r2SCAN+U predicts that ScWMoO6 (space group P-31c) (at 600 K) has a lattice thermal conductivity (a) of 5.4 W/(m K), a lattice thermal conductivity (b) of 5.4 W/(m K) and a lattice thermal conductivity (c) of 5.0 W/(m K).
r2SCAN meta-GGA gives ZnGeAsP (space group R3m, No. 160) a mean phonon frequency (Zn) of 152 cm-1, a mean phonon frequency (Ge) of 185 cm-1, a mean phonon frequency (As) of 171 cm-1 and a mean phonon frequency (P) of 309 cm-1.
HSE06 + SOC gives positive charge carriers (holes) in GaBaH5 (space group P2_1, No. 4) a Seebeck coefficient at 600 K (doping 1e+18 per cm³) of 580 μV/K, a Seebeck coefficient at 600 K (doping 1e+19 per cm³) of 383 μV/K, a Seebeck coefficient at 600 K (doping 1e+20 per cm³) of 196 μV/K and a Seebeck coefficient at 600 K (doping 1e+21 per cm³) of 72 μV/K.
r2SCAN+rVV10 and r2SCAN predicts that CdC4N2H4Cl2 (space group C2/m) has an electron Frohlich coupling of 3.67, an electron polaron binding of 101 meV, an electron polaron mass of 4.0 m_e and a mean longitudinal polar phonon of 26 meV.
HSE06 + SOC gives positive charge carriers (holes) in PtS2 (space group R-3m, No. 166) a Seebeck coefficient at 900 K (doping 1e+18 per cm³) of 805 μV/K, a Seebeck coefficient at 900 K (doping 1e+19 per cm³) of 607 μV/K, a Seebeck coefficient at 900 K (doping 1e+20 per cm³) of 409 μV/K and a Seebeck coefficient at 900 K (doping 1e+21 per cm³) of 215 μV/K.
r2SCAN meta-GGA gives CuInMo2O8 (space group C2/c) a highest polar longitudinal frequency of 826 cm-1.
r2SCAN meta-GGA gives Mg5BaSi3 (space group Cmcm, No. 63) (at 600 K) a cubic forces at classical thermal displacements percent of harmonic of 28, a four phonon percent of heat carrying phonons scattering of 14 and a tunnelling percent of conductivity of 40.
r2SCAN+U and HSE06 gives BaCo2F6 (space group P-31m) a highest polar longitudinal frequency of 467 cm-1.
r2SCAN+U gives MgFeCr4O8 (space group Cm) (at 300 K) a cubic forces at classical thermal displacements percent of harmonic of 15, a four phonon percent of heat carrying phonons scattering of 8 and a tunnelling percent of conductivity of 1.
r2SCAN + SOC predicts that FeB-type HfSi (remark: The undoped crystal's own electrons and holes change the coefficient by 10 μV/K or more up to 10²¹ per cm³ at 300 K, up to 10²¹ at 600 K and up to 10²¹ at 900 K, and the second set's often at heavier doping and lower temperature too. Those values, of which some even have their sign reversed, hang on the overlap, and on giving electrons and holes the same relaxation time. HSE06 gives these bands no gap) has a undoped Seebeck coefficient (c, 300 K) of -23 μV/K, a undoped Seebeck coefficient (c, 600 K) of -40 μV/K and a undoped Seebeck coefficient (c, 900 K) of -49 μV/K.
r2SCAN+rVV10 and r2SCAN predicts that Sr3Ba3As4P2 (space group P-62m, No. 189) has a largest longitudinal e of 0.14 C/m², a largest longitudinal d of 3.9 pC/N, a largest shear d of 7.7 pC/N, a size of hydrostatic d of 0.0 pC/N, a largest longitudinal g of 42.2 mV m/N and a largest thickness coupling k2 of 0.3 %.
r2SCAN+rVV10 predicts that SnGaON (space group Pca2_1, No. 29) has a mean on site force constant (Ga) of 310 N/m, a mean on site force constant (Sn) of 184 N/m, a mean on site force constant (O) of 181 N/m and a mean on site force constant (N) of 295 N/m.
r2SCAN + SOC predicts that positive charge carriers (holes) in Zn2OSe (space group I-42d, No. 122) (remark: The undoped crystal's own electrons and holes change the coefficient by 10 μV/K or more up to 10¹⁸ per cm³ at 900 K, and the second set's often at heavier doping and lower temperature too. Those values hang on the gap, and on giving electrons and holes the same relaxation time. r2SCAN usually makes a gap too narrow. HSE06 gives these bands a gap of 1.80 eV) has a highest power factor over relaxation time (300 K) of 13 ×10¹⁰ W/(m K² s), a highest power factor over relaxation time (600 K) of 31 ×10¹⁰ W/(m K² s) and a highest power factor over relaxation time (900 K) of 45 ×10¹⁰ W/(m K² s).
r2SCAN meta-GGA predicts that YBi3V4O16 (space group C222) (remark: signs depend on the cell's orientation) has a piezoelectric strain coefficient (d14) of -2.2 pC/N, a piezoelectric strain coefficient (d25) of 4.6 pC/N and a piezoelectric strain coefficient (d36) of 2.6 pC/N.
r2SCAN meta-GGA gives MgCa2SrF8 (space group P2/m, No. 10) a strongest infrared line of 264 cm-1, a strongest infrared line's intensity of 742 km/mol, a total infrared intensity of 3186 km/mol and a highest polar longitudinal frequency of 497 cm-1.
r2SCAN meta-GGA predicts that ErAu3 (space group Pmmn) has a plasma energy of 5.0 eV, a root mean square Fermi speed of 0.76 ×10⁶ m/s, a coupling weighted logarithmic mean phonon energy of 8.0 meV, a coupling weighted root mean square phonon energy of 9.6 meV, a lambda times mean square phonon energy of 31 meV² and a phonon energy below which half of lambda lies of 8.1 meV.